## CsMgZnBO$_3$Br$_2$ (No. 146)
SevenNet-l3i5 (machine-learned potential) results
lowest zone-center optical phonon frequency (negative if imaginary): 30.22 cm⁻¹

## yttrium vanadium sulfide YVS$_4$ (No. 2), at 3 gigapascals
rVV10 results
atomic volume: 22.4 Å3/atom

## RuRh$_3$Al$_4$ intermetallic (No. 123)
AM05 results
near-Fermi-level density of states (DOS, window half-width ≈ 0.2 eV): 0.218 states/eV per atom

## FeAl (Pm-3m)
PBEsol+SOC results
magnetic moment: 0.35 Bohr magnetons per atom

## InGaPSb (Pmn21), on the lattice of InGaAsSb
SCAN+rVV10 results
near-Fermi-level density of states (DOS, window half-width ≈ 0.2 eV): 0.021 states/eV per atom

## Sc$_4$AsSe$_3$ (No. 65), +3% equibiaxial strain in (001), other strain components zero
HSE06 hybrid DFT results
lowest zone-center optical phonon frequency (negative if imaginary): 80.23 cm⁻¹

## hafnium zirconium titanium oxide HfZrTiO$_6$ (No. 156)
rVV10 results
lowest zone-center optical phonon frequency (negative if imaginary): -242.4 cm⁻¹

## SnSiO4 (Pmmm)
DFT (PBEsol) results
heat of formation: -2.02 eV/atom